## AgAuTe4 (P2/c, no. 13)
r2SCANh results
calculated minimum vertical gap between the valence and conduction bands: 0.88 eV

## antifluorite Na2S (Fm-3m, no. 225)
RPBE results
calculated minimum vertical gap between the valence and conduction bands: 2.51 eV

## Na2ZnSn2S6 (Fdd2, no. 43)
AM05 results
calculated minimum vertical gap between the valence and conduction bands: 1.78 eV
expt.: band gap 2.71 eV (orthorhombic)

## antifluorite Rb2S (Fm-3m)
r2SCAN0 results
calculated minimum vertical gap between the valence and conduction bands: 4.17 eV